{"formula": "ruthenium iridium sulfide (RuIrS4)", "sg": "P21/c", "xc": "HSE06", "remark": "doubtful: it includes the strain energy of another functional's geometry", "mixing enthalpy with respect to Pa-3 IrS2 and Pa-3 RuS2 [meV per atom]": 25.82}